Simulation summary

GdTi$_2$O$_5$ [Pbam, no. 55], (101) surface plane, Ti-terminated, with GdO$_2$, pattern: 2 of 2 that end so beneath / r²SCAN+U / isotropic surface stress f (tensile positive): -0.3 N/m
zinc oxide (ZnO), B substitutional on Zn, under the most favorable growth conditions for the defect / r²SCAN with HSE06 band edges (remark: further charges may be stable) / formation energy E$_f$ of the defect with charge +1 for a Fermi level at the top of the valence band: -1.51 eV / formation energy E$_f$ of the defect with charge 0 for a Fermi level at the top of the valence band: 0.98 eV